tricopper arsenide (P6₃/mmc), spin polarisation off by r2SCAN+rVV10 => ρ 8.17 g/cm3, cohesive energy (E_coh) 3.76 eV atom⁻¹, DOS(E_F) 0.065 per eV per atom; vs measured: Cu3As (domeykite, I-43d): density 7.86 g/cm³ (calculated from X-ray cell)
YIn4N5 (P63mc) by DFT-r2SCAN => formation enthalpy -0.41 eV atom⁻¹
NiPdF4 (P2/c) by r2SCAN+U => magnetic moment 0.00 μB/atom
SnNbO3 (C2/c) by r2SCAN+rVV10 => formation enthalpy -2.26 eV atom⁻¹
RuIrSe₄ (Pnma) by r2SCAN+rVV10 => formation enthalpy -0.44 eV atom⁻¹
SrCuF₄ (I4/mcm) by DFT-r2SCAN => largest atom-resolved magnetic moment 0.76 μB, μ_0M_s 0.00 T, energy of the lowest non-ferromagnetic order relative to the ferromagnetic state -1 meV per magnetic atom
ScNi4Be8 (I4/mmm) by DFT-r2SCAN => calculated electronic band gap 0.00 eV
Mg₄V₃O₇ (I4/mmm) by r2SCAN+U => formation enthalpy -2.64 eV atom⁻¹
Pd₉Te (Cmmm) by DFT-r2SCAN => rigidity modulus 37 GPa, Young modulus 103 GPa
Nb6Mn6ZnGaSi4 (P3) by r2SCAN+DMFT at 600 K with a fixed double counting => minimum of the magnetic-ion character at the VBM and at the CBM (DMFT, 0 if gapless or if the gap is set by a wide band) 0.00 %
carbon dioxide phase I by diffusion Monte Carlo on cohesion (with LDA's fixed nodes, against r2SCAN) => ΔE_coh (DMC − DFT) -0.06 eV atom⁻¹
AcSbS₃ (P2₁/c) by r2SCAN+rVV10 => magnetic moment 0.00 μB/atom